Computed values

| Formula | Space group | System | Method | Remark | Surface energy [J m-2] |
|---|---|---|---|---|---|
| (211) CdCo2O4 spinel surface | - | no spin | r2SCAN+U | may be polar | 2.1 |
| zirconium zinc oxide Zr3Zn2O | P4132, no. 213 | (310) surface | r²SCAN | - | 1.7 |
| HfNb2Mo intermetallic | Fm-3m, no. 225 | (100) surface | r²SCAN | - | 2.3 |
| bismuth copper telluride BiCuTe2 | Pnma, no. 62 | (015) surface | r²SCAN | - | 0.2 |
| scandium iron boride Sc3Fe7B2 | R-3m, no. 166 | (11-26) surface | r²SCAN | - | 2.3 |
| magnesium cadmium telluride Mg2CdTe3 | Imm2, no. 44 | (130) surface | r2SCAN+rVV10 | - | 0.6 |
| lanthanum molybdenum oxide LaMoO4 | C2/c, no. 15 | (13-1) surface | r²SCAN | - | 0.8 |
| scandium titanium nitride ScTi2N3 | P-3m1, no. 164 | (01-12) surface | r²SCAN | - | 1.5 |
| sodium zinc indium telluride NaZn2InTe4 | I-42m, no. 121 | (102) surface | r2SCAN+rVV10 | perhaps lowered by a distortion | 0.3 |
| strontium lanthanum titanium oxide Sr4LaTi5O15 | C2/m, no. 12 | (20-1) surface | r2SCAN+rVV10 | - | 1.6 |
| terbium aluminum silicide TbAl2Si2 | P-3m1, no. 164 | (0001) surface | r2SCAN+rVV10 | - | 1.0 |
| (110) Si2BP surface | Pna21, no. 33 | - | r²SCAN | may be polar | 1.5 |
| anti-ThCr2Si2-type Er2BiO2 | I4/mmm | (001) surface | r²SCAN | - | 1.0 |
| indium bismuth phosphide In4BiP3 | Amm2, no. 38 | (100) surface | r2SCAN+rVV10 | - | 0.6 |
| radium yttrium fluoride RaY2F8 | C2/m, no. 12 | (130) surface | r²SCAN | - | 0.6 |
| lithium erbium oxide LiErO2 | P21/c, no. 14 | (10-1) surface | r²SCAN | - | 0.9 |
| GdZnGa3 intermetallic | Pm-3m, no. 221 | (210) surface | r2SCAN+rVV10 | - | 1.1 |
| MgZn2BeO4 | Pmn21 | (230) surface | r²SCAN | - | 1.3 |
| Ba4Pt3O9 | P1 | (01-2) surface | r²SCAN | - | 0.8 |
| DyAl3(BO3)4 | R32 | (10-11) surface | r²SCAN | - | 1.1 |
| ZrBi intermetallic | Cmcm, no. 63 | (010) surface | r²SCAN | - | 0.7 |
| rhodium hafnium silicide Rh2HfSi | Cmcm, no. 63 | (021) surface | r²SCAN | - | 2.2 |
| K2Er2B2SeO10 | P21/c | (010) surface | r²SCAN | - | 0.7 |
| indium aluminum phosphide In3AlP4 | P-43m, no. 215 | (210) surface | r²SCAN | - | 1.0 |